Calculated properties

Task: estimate the r²SCAN+rVV10 result for an orthorhombic (Pca2_1) HfO$_2$(001) ferroelectric capacitor with Ti-terminated TiN(111) electrodes at zero bias (8 cation planes thick, rock-salt TiN strained to fit the film, abrupt single-domain model, polarization counted from cubic fluorite, polarized from bottom to top, with one O moved from the film's outermost layer into the electrode at the bottom interface, one per 79 Å², neutral cell, planes counted from the interface that the polarization points away from) (remark: not checked against measurements; an electrode reconstructed; the defect may be spread over several sites).
Answer: layer-averaged cation Bader charge (cation layer 7) 2.64 e and layer-averaged cation Bader charge (cation layer 8) 1.89 e

Q: What does r²SCAN+rVV10 give for a shorted MIM capacitor with a wurtzite AlN(0001) dielectric and Nb(111) electrodes (8 cation planes thick, bcc Nb strained to fit the film, abrupt single-domain model, planes counted from the interface that the polarization points away from) (remark: not checked against measurements; an electrode reconstructed)?
A: The layer-averaged cation Bader charge (cation layer 7) is 2.40 e and the layer-averaged cation Bader charge (cation layer 8) is 1.89 e.

Q: What does r²SCAN+rVV10 give for a short-circuited VN(111)/Al$_{0.86}$B$_{0.14}$N(0001)/VN(111) capacitor with a wurtzite film and V-terminated electrodes (film 8 cation layers thick, zigzag-chain ordering of the rarer cation, NaCl-type VN coherently strained to the film, monodomain, layers numbered from the interface at the tail of P) (remark: not checked against measurements; an interface reacted)?
A: The layer-averaged cation Bader charge (cation layer 7) is 2.37 e and the layer-averaged cation Bader charge (cation layer 8) is 1.73 e.

Task: estimate the r²SCAN+rVV10 result for a shorted MIM capacitor with a wurtzite Ga$_{0.67}$Sc$_{0.33}$N(0001) dielectric and Ta(110) electrodes (8 cation planes thick, ordered alloy with zigzag chains of the rarer cation, bcc Ta strained to fit the film, single domain, planes counted from the interface that the polarization points away from) (remark: not checked against measurements; the electrode is strained by up to 6.4%; an interface reacted).
Answer: layer-averaged cation Bader charge (cation layer 7) 1.44 e and layer-averaged cation Bader charge (cation layer 8) 0.63 e

Task: estimate the r²SCAN+rVV10 result for a short-circuited TiN(111)/Al$_{0.67}$Sc$_{0.33}$N(0001)/TiN(111) capacitor with a wurtzite film and Ti-terminated electrodes (8 cation planes thick, ordered alloy with zigzag chains of the rarer cation, rock-salt TiN strained to fit the film, single domain, with Si in place of all the outermost cations at its top interface, polarized away from the top interface, planes counted from the interface that the polarization points away from) (remark: not checked against measurements; the electrode is strained by up to 5.6%; an interface reacted).
Answer: layer-averaged cation Bader charge (cation layer 7) 2.22 e and layer-averaged cation Bader charge (cation layer 8) 1.71 e

Q: What does r²SCAN+rVV10 give for a shorted MIM capacitor with a wurtzite Al$_{0.67}$Sc$_{0.33}$N(0001) dielectric and Pt(111) electrodes (8 cation planes thick, ordered alloy with zigzag chains of the rarer cation, fcc Pt strained to fit the film, abrupt single-domain model, with Ti in place of the metal of the electrode's first plane at its top interface, polarized away from the top interface, planes counted from the interface that the polarization points away from) (remark: not checked against measurements; an electrode reconstructed)?
A: The layer-averaged cation Bader charge (cation layer 7) is 2.23 e and the layer-averaged cation Bader charge (cation layer 8) is 2.18 e.

Task: estimate the r²SCAN+rVV10 result for a tetragonal P4mm KNbO$_3$(001) slab between two Ir-terminated IrAl(001) contacts held at the same potential (N = 16 cation planes, terminations NbO$_2$ (bottom) and KO (top), IrAl electrodes, CsCl structure, in-plane lattice set by the film, sharp interfaces, single domain, P toward the top interface, planes indexed from the interface that P points away from) (remark: not checked against measurements; the electrode is strained by up to 6.1%).
Answer: layer-averaged cation Bader charge (cation layer 7) 2.85 e, layer-averaged cation Bader charge (cation layer 8) 0.83 e, layer-averaged cation Bader charge (cation layer 9) 2.85 e, layer-averaged cation Bader charge (cation layer 10) 0.83 e, layer-averaged cation Bader charge (cation layer 11) 2.85 e and layer-averaged cation Bader charge (cation layer 12) 0.83 e

Q: What does r²SCAN+rVV10 give for a shorted MIM capacitor with a wurtzite Al$_{0.67}$Sc$_{0.33}$N(0001) dielectric and Al(111) electrodes (8 cation planes thick, ordered alloy with zigzag chains of the rarer cation, fcc Al strained to fit the film, abrupt single-domain model, polarized from bottom to top, with one N vacancy in the layer of cation plane 5 from the bottom, one per 55 Å², neutral cell, planes counted from the interface that the polarization points away from) (remark: not checked against measurements; an electrode reconstructed)?
A: The layer-averaged cation Bader charge (cation layer 7) is 2.22 e and the layer-averaged cation Bader charge (cation layer 8) is 2.02 e.

Task: estimate the r²SCAN+rVV10 result for a ferroelectric Pca2_1 Hf$_{0.5}$Zr$_{0.5}$O$_2$(001) film sandwiched between W(110) electrodes under short-circuit conditions (8 cation monolayers, chemically ordered alloy, epitaxially strained bcc W, ideal abrupt monodomain, nonpolar reference cubic fluorite, P up from the bottom to the top electrode, single interstitial H between cation planes 4 and 5 (from the bottom), one per 79 Å² of cell area, charge-neutral, planes counted from the interface P points away from (the bottom)) (remark: not checked against measurements).
Answer: layer-averaged cation Bader charge (cation layer 7) 2.66 e and layer-averaged cation Bader charge (cation layer 8) 2.26 e

Q: What does r²SCAN+rVV10 give for a shorted capacitor of tetragonal (P4mm) PbZr0.5Ti0.5O3 (001) between TiC(001) electrodes (16 cation planes thick, ending in (Zr,Ti)O2 below and PbO above, ordered alloy, rock-salt TiC strained to fit the film, abrupt single-domain model, polarized toward the top interface, planes counted from the interface that the polarization points away from) (remark: not checked against measurements; the electrode is strained by up to 7.7%)?
A: The layer-averaged cation Bader charge (cation layer 7) is 2.46 e, the layer-averaged cation Bader charge (cation layer 8) is 1.40 e, the layer-averaged cation Bader charge (cation layer 9) is 2.46 e, the layer-averaged cation Bader charge (cation layer 10) is 1.40 e, the layer-averaged cation Bader charge (cation layer 11) is 2.46 e and the layer-averaged cation Bader charge (cation layer 12) is 1.40 e.

Q: What does r²SCAN+rVV10 give for an orthorhombic (Pca2_1) Hf$_{0.5}$Zr$_{0.5}$O$_2$(001) ferroelectric capacitor with O-terminated RuO$_2$(100) electrodes at zero bias (8 cation planes thick, ordered alloy, rutile RuO2 strained to fit the film, abrupt single-domain model, polarization counted from cubic fluorite, with 1/2 O removed and 1/2 F added for each outermost cation at its top interface, polarized toward the top interface, planes counted from the interface that the polarization points away from) (remark: not checked against measurements; an electrode reconstructed)?
A: The layer-averaged cation Bader charge (cation layer 7) is 2.67 e and the layer-averaged cation Bader charge (cation layer 8) is 2.63 e.

Q: What does r²SCAN+rVV10 give for an orthorhombic (Pca2_1) ZrO$_2$(001) ferroelectric capacitor with Ti-terminated TiN(111) electrodes at zero bias (8 cation planes thick, rock-salt TiN strained to fit the film, abrupt single-domain model, polarization counted from cubic fluorite, with 1 O removed for each outermost cation at its top interface, polarized away from the top interface, planes counted from the interface that the polarization points away from) (remark: not checked against measurements)?
A: The layer-averaged cation Bader charge (cation layer 7) is 2.64 e and the layer-averaged cation Bader charge (cation layer 8) is 1.92 e.